First-principles data

* HfW2ZrSi4 in #6: PET-OMat-S (machine-learned potential) lowest zone-center optical phonon frequency (negative if imaginary) 80.26 cm-1